Calculated properties

BaSr₃Zn₂ (P4mm, no. 99), ε_[001] = +1%, uniaxial; SevenNet-0 (machine-learned potential); volume per atom 40.2 Å³ per atom
In₄AlAsBi₄ (R3m, no. 160); MS2; computed E_gap 0.00 eV
CaZnAuAl (Cmc2₁, no. 36); optB88-vdW; computed E_gap 0.00 eV
CdMg₂SeTe₂ (C222, no. 21); r2SCAN meta-GGA; heat of formation -0.90 eV per atom